Calculated properties

[detailed balance with unit sticking on r2SCAN+rVV10//rev-vdW-DF2] AlH2(N(CH3)2) adsorbed on Al/Cu-terminated θ-CuAl2(101) (remark: the same calculation in rev-vdW-DF2 missed its lab check on binding energies): log10 of the desorption rate constant in s⁻¹ (200 °C) = -6.8, log10 of the desorption rate constant in s⁻¹ (300 °C) = -2.5, log10 of the desorption rate constant in s⁻¹ (400 °C) = 0.4
[detailed balance with unit sticking on r2SCAN+rVV10//rev-vdW-DF2] Al(CH3)Cl2 adsorbed on Al-terminated Ni2Al3(10-11) (remark: the same calculation in rev-vdW-DF2 missed its lab check on binding energies): log10 of the desorption rate constant in s⁻¹ (200 °C) = -8.5, log10 of the desorption rate constant in s⁻¹ (300 °C) = -4.1, log10 of the desorption rate constant in s⁻¹ (400 °C) = -1.0
[detailed balance with unit sticking on rev-vdW-DF2] cyclo[CH2CH2CH2CH2CH2] adsorbed on the mixed Si/Ti termination of C54-TiSi2(131), axes labelled a < b < c (remark: this method missed its lab check on binding energies): log10 of the desorption rate constant in s⁻¹ (200 °C) = 8.9, log10 of the desorption rate constant in s⁻¹ (300 °C) = 10.2, log10 of the desorption rate constant in s⁻¹ (400 °C) = 11.2
[detailed balance with unit sticking on rev-vdW-DF2] CH3I adsorbed on the (010) surface of ScSi with mixed Sc/Si termination (lattice parameters c < a < b) (remark: this method missed its lab check on binding energies): log10 of the desorption rate constant in s⁻¹ (200 °C) = 5.6, log10 of the desorption rate constant in s⁻¹ (300 °C) = 7.2, log10 of the desorption rate constant in s⁻¹ (400 °C) = 8.2
[detailed balance with unit sticking on rev-vdW-DF2] Al(N(CH3)2)2Cl adsorbed on a (100)-oriented, aluminum-terminated NiAl substrate (remark: this method missed its lab check on binding energies): log10 of the desorption rate constant in s⁻¹ (200 °C) = -17.2, log10 of the desorption rate constant in s⁻¹ (300 °C) = -10.8, log10 of the desorption rate constant in s⁻¹ (400 °C) = -6.2
[detailed balance with unit sticking on r2SCAN+rVV10//rev-vdW-DF2] adsorbed CH3C(CH2)CH3 on Al/Ru-terminated RuAl(110) (remark: the same calculation in rev-vdW-DF2 missed its lab check on binding energies; the slab's lower magnetic state isn't used): log10 of the desorption rate constant in s⁻¹ (200 °C) = 2.3, log10 of the desorption rate constant in s⁻¹ (300 °C) = 4.9, log10 of the desorption rate constant in s⁻¹ (400 °C) = 6.8
[detailed balance with unit sticking on r2SCAN+rVV10//rev-vdW-DF2] Al(iPr-amd)(C2H5)2 adsorbed on Al/Cu-terminated η2-CuAl(001) (axes b < c < a), iPr-amd: N,N'-diisopropylacetamidinate (remark: the same calculation in rev-vdW-DF2 missed its lab check on binding energies; some starts fell apart, so it may be short-lived): log10 of the desorption rate constant in s⁻¹ (200 °C) = 9.0, log10 of the desorption rate constant in s⁻¹ (300 °C) = 11.4, log10 of the desorption rate constant in s⁻¹ (400 °C) = 13.0
[detailed balance with unit sticking on r2SCAN+rVV10//rev-vdW-DF2] Ti(N(CH3)2)2Cl2 adsorbed on Si/Ti-terminated Ti5Si3(0001) (remark: the same calculation in rev-vdW-DF2 missed its lab check on binding energies; run without spin, with rev-vdW-DF2's change with spin added): log10 of the desorption rate constant in s⁻¹ (200 °C) = -17.3, log10 of the desorption rate constant in s⁻¹ (300 °C) = -10.6, log10 of the desorption rate constant in s⁻¹ (400 °C) = -6.0
[detailed balance with unit sticking on optB88-vdW//rev-vdW-DF2] adsorbed CoH(PF3)4 on Co/Si-terminated CoSi2(110) (remark: the same calculation in rev-vdW-DF2 missed its lab check on binding energies): log10 of the desorption rate constant in s⁻¹ (200 °C) = 10.3, log10 of the desorption rate constant in s⁻¹ (300 °C) = 11.5, log10 of the desorption rate constant in s⁻¹ (400 °C) = 12.3
[detailed balance with unit sticking on r2SCAN+rVV10//rev-vdW-DF2] PF3 on the Mo/Si-terminated (110) surface of tetragonal MoSi2 (remark: the same calculation in rev-vdW-DF2 missed its lab check on binding energies): log10 of the desorption rate constant in s⁻¹ (200 °C) = -3.9, log10 of the desorption rate constant in s⁻¹ (300 °C) = -0.4, log10 of the desorption rate constant in s⁻¹ (400 °C) = 2.1
[detailed balance with unit sticking on RPBE//rev-vdW-DF2] C6H6 on Ir(100) (remark: the same calculation in rev-vdW-DF2 missed its lab check on binding energies): log10 of the desorption rate constant in s⁻¹ (200 °C) = 2.5, log10 of the desorption rate constant in s⁻¹ (300 °C) = 5.1, log10 of the desorption rate constant in s⁻¹ (400 °C) = 6.8
[detailed balance with unit sticking on optB88-vdW//rev-vdW-DF2] SiF2(CH3)2 on Pt(111) (remark: the same calculation in rev-vdW-DF2 missed its lab check on binding energies): log10 of the desorption rate constant in s⁻¹ (200 °C) = 10.6, log10 of the desorption rate constant in s⁻¹ (300 °C) = 11.4, log10 of the desorption rate constant in s⁻¹ (400 °C) = 11.9